First-principles data

When TiNbVN3 (Imm2, No. 44) (uniaxial strain ε = +3% along [100]) is calculated with GGA-PBE, the longest distance from Nb to its first shell of neighbours is 2.221 Å and the mean transverse strain is -0.819 %.

When ScGa3O6 (P-3m1, No. 164) (cell parameters taken from ScIn3O6) is calculated with r2SCAN+rVV10, the mean electron mass is 0.25 electron masses.

We ran HSE on InAl2BSb4 (R3m) and found that its theoretical band gap is 0.00 eV.

We ran MACE-MPA-0 (machine-learned potential) on Pb6HgZnSe8 (P2/m, No. 10) and found that its shear modulus (Hill average) is 14.57 GPa and its Young's modulus (Hill average) is 36.68 GPa.

When BaSrNb2O6 (P4/mmm) (-2.25% biaxial strain in the (001) plane) is calculated with BLYP, the theoretical band gap is 0.00 eV.

We ran LDA+U on copper gallium oxide (P3m1, No. 156) and found that its density of states within about 0.4 eV of the Fermi level is 0.284 states/eV per atom, its spin polarisation near the Fermi level is -32.83 % and its largest spin moment on one atom is 0.310 μB.

When InAlPAs (P3m1, No. 156) is calculated with PET-OMat-S (machine-learned potential), the volume is 24.9 Å³ per atom.

We ran r²SCAN on ordered Sn0.125Si0.875C (Cm, No. 8) and found that its energy of formation is -0.16 eV per atom.